Simulation summary

Formula; Functional; Remark; Upper bound on log10(reaction probability per collision) at 100 °C (high-pressure limit); Upper bound on log10(reaction probability per collision) at 200 °C (high-pressure limit); Upper bound on log10(reaction probability per collision) at 300 °C (high-pressure limit); Upper bound on log10(reaction probability per collision) at 400 °C (high-pressure limit)
the gas-phase protolysis ScBr3 + (CH3)2NNH2 → Sc(CH3N(CH3)NH)Br2 + HBr; collision-limit rate theory on ωB97M-V//ωB97X-D3(BJ); "this method missed its lab check on rates; no saddle was found, and the real rate may be far lower; the pair may be trapped as a complex"; -2.0; -1.8; -1.7; -1.6
gas-phase ligand exchange YCp3 + Al(CH3)3 → Y(CH3)Cp2 + Al(CH3)2Cp; collision-limit rate theory on ωB97M-V//ωB97X-D3(BJ); "not checked against measurements; no saddle was found, and the real rate may be far lower"; -14.2; -10.7; -8.4; -6.8
the gas-phase protolysis RuHCl(CO)3 + H2 → RuH2(CO)3 + HCl; collision-limit rate theory on ωB97M-V//ωB97X-D3(BJ); "this method missed its lab check on rates; no saddle was found, and the real rate may be far lower"; -10.3; -7.9; -6.4; -5.4
gas-phase ligand exchange Ti(N(CH3)2)2Cl2 + AlH3 → TiH(N(CH3)2)2Cl + AlH2Cl; collision-limit rate theory on ωB97M-V//ωB97X-D3(BJ); "not checked against measurements; no saddle was found, and the real rate may be far lower; one step's saddle wasn't found in DFT; the pair may be trapped as a complex"; -2.5; -1.8; -1.3; -1.0